HISS gives an O vacancy with added N near the interface of Al2O3 on GaN(0001) (0.8 Å into the amorphous Al2O3 from interface 1, the Ga face, (0001), of GaN against Al2O3) (remark: one site in one model; a lower structure may be missing; not checked against measurements) an energy of reaction for passivation, with the atomic chemical potential fixed by N₂ molecules and EF at the centre of the GaN band gap (negative if energy is released) of 0.19 eV and a passivation energy ΔE_pass with NH₃ as precursor and 3/2 H₂ as by-product (negative = exothermic), EF at midgap of GaN of 1.42 eV.

HISS predicts that missing O atom with N added, near the boundary of amorphous HfO₂ on amorphous In₂O₃ (1.3 Å from interface 1 on the amorphous In₂O₃ side) (remark: one site in one model; a nearby site is lower; a lower state of another sort isn't counted; a lower structure may be missing; the passivant doesn't stay bonded at the defect; includes a wider rearrangement of the stack; an unsure charge correction; not checked against measurements) has a passivation reaction energy at the midgap Fermi level of amorphous In₂O₃, chemical potential set by N₂ molecules (negative if exothermic) of -1.09 eV and a DFT reaction energy of NH₃ passivation with 3/2 H₂ by-product, EF at mid-gap in amorphous In₂O₃ (negative values exothermic) of 0.14 eV.